Computed values

| compound | method | remark | log10 of an upper limit on the rate constant (cm³ molecule⁻¹ s⁻¹) at 100 °C in the high-pressure limit | log10 of an upper limit on the rate constant (cm³ molecule⁻¹ s⁻¹) at 200 °C in the high-pressure limit | log10 of an upper limit on the rate constant (cm³ molecule⁻¹ s⁻¹) at 300 °C in the high-pressure limit | log10 of an upper limit on the rate constant (cm³ molecule⁻¹ s⁻¹) at 400 °C in the high-pressure limit |
|---|---|---|---|---|---|---|
| protolytic elimination of HCl from AlCl3 + CH3SH to form Al(CH3S)Cl2 in the gas phase | collision-limit rate theory on PW6B95-D3(BJ)//ωB97X-D3(BJ) | the same calculation in ωB97M-V missed its lab check on rates; no saddle was found, and the real rate may be far lower | -16.0 | -14.7 | -13.8 | -13.2 |